beta-Si3N4 (P63/m), Au on Si's site, charge -2, spin 1/2, about C1 symmetry, nucleus: N with 2 Si at 1.65 Å and 1 Au at 2.06 Å, 2.06 Å from the atom with the most spin by r2SCAN on HSE06 geometries (remark: in a test radical the isotropic part was over 25% off the all-electron value) -> a_iso(¹⁴N) 6.25 MHz, ¹⁴N anisotropic hyperfine constant b (A∥ = a + 2b) 3.82 MHz
sinoite (disilicon dinitride oxide), boron-hydrogen pair (B_{Si}–H_{i}), charge +1, spin 1/2, about C1 symmetry, nucleus: N with 1 B at 1.52 Å and 2 Si at 1.73 to 1.74 Å, 2.57 Å from the atom with the most spin by PBEsol on HSE06 geometries -> a_iso(¹⁴N) 2.79 MHz, ¹⁴N anisotropic hyperfine constant b (A∥ = a + 2b) 6.33 MHz, ¹⁴N quadrupole coupling constant e²qQ/h -1.46 MHz, spin-up minus spin-down electron count in the atom's Voronoi cell 0.127 electrons
wurtzite gallium mononitride, gallium interstitial, charge +2, spin 1/2, about C3v symmetry, nucleus: N with 4 Ga at 1.93 to 1.95 Å, 5.85 Å from the atom with the most spin, mean of 3 alike by r2SCAN on HSE06 geometries (remark: in a test radical the isotropic part was over 25% off the all-electron value) -> a_iso(¹⁴N) 3.83 MHz, ¹⁴N anisotropic hyperfine constant b (A∥ = a + 2b) 0.42 MHz
wurtzite AlN (P63mc), O on N's site next to a vacancy of N, charge -1, spin 1/2, about Cs symmetry, nucleus: N with 4 Al at 1.88 to 2.01 Å, 2.01 Å from the atom with the most spin, mean of 2 alike by DD-PBE0 on HSE06 geometries -> a_iso(¹⁴N) 19.5 MHz, ¹⁴N anisotropic hyperfine constant b (A∥ = a + 2b) 1.59 MHz, ¹⁴N quadrupole coupling constant e²qQ/h 0.65 MHz, spin-up minus spin-down electron count in the atom's Voronoi cell 0.037 electrons